DFT results

formula  symmetry  system  method  remark  substitution energy E$_{sub}$ [eV]
Rb$_{2}$KMnF$_{6}$  I4/m  S on the F site (4-fold site), 1 of 18 replaced  r2SCAN+rVV10  -  4.15
Ni2ZrGe2  P4/nmm  Ga substituting for Ge (5-fold site), 1 in 16  rev-vdW-DF2  doubtful: it includes the strain energy of another functional's geometry  0.38
Sc$_{3}$Cu$_{4}$Sn$_{2}$  P31m  Zn on the Cu site (9-fold site), 1 of 12 replaced  WC  doubtful: it includes the strain energy of another functional's geometry  -0.40
Ba$_{5}$SbP$_{2}$  Fmmm  Te on the P site, 1 of 8 replaced  PBEsol  -  -0.42
NbVO5  Pnma  In substituting for V, 1 in 4  r2SCAN  -  8.46
Sc9In3N2  P-3m1  Pb substituting for In (site 2 of 2), 1 in 6  PBEsol  -  0.13
TaMoS$_{3}$Se  P3m1  Sb on the Se site (next to 3 Ta), 1 of 6 replaced  r2SCAN+D3(BJ)  -  2.11
HfSn$_{2}$Pt$_{2}$S$_{10}$  P3m1  Sb on the Sn site (site 1 of 2), 1 of 6 replaced  rVV10  -  0.96
Cs$_{2}$PoAt$_{6}$  Fm-3m  Te on the Po site, 1 of 4 replaced  HSE06  -  0.56
MnPd12Au3  P4/mmm  Cu substituting for Pd (site 5 of 5), 1 in 24  PET-OMat-S (machine-learned potential)  -  -0.16
AgCd$_{2}$GaTe$_{4}$  I-42m  Sn on the Ga site, 1 of 4 replaced  SevenNet-l3i5 (machine-learned potential)  -  0.61
NbS3-I  P-1  Si substituting for S (site 4 of 6), 1 in 24  optB88-vdW  doubtful: it includes the strain energy of another functional's geometry  2.73